Computed values

formula & symmetry & theory & formation energy [eV per atom] & measured \\
\hline
RDP & I-42d & MS2 & -1.81 & formation enthalpy = -1569.7 kJ/mol (298 K) \\
lanthanum copper oxytelluride & P4/nmm & HSE06, corrected for spin-orbit coupling & -2.07 & - \\
sodium metaborate & R-3c & PBE0 & -2.34 & formation enthalpy = -976 kJ/mol (trigonal, 298 K) \\
antimony arsenide & R3m & BEEF-vdW & 0.00 & - \\
potassium nonahydridorhenate(VII) & P-62m & r2SCAN0 & -0.35 & - \\
NiAs-type manganese monoarsenide & - & r2SCAN0 & -0.45 & formation enthalpy = -57.7 kJ/mol (NiAs type, 298 K) \\
α-vanadia & Pmmn & r2SCAN & -2.48 & formation enthalpy = -2.2952 eV/atom (298 K) \\
inverse spinel magnesium ferrite & Imma & B3LYP & -2.19 & MgFe2O4 (Fd-3m): formation enthalpy = -341.4 kcal/mol (298 K) \\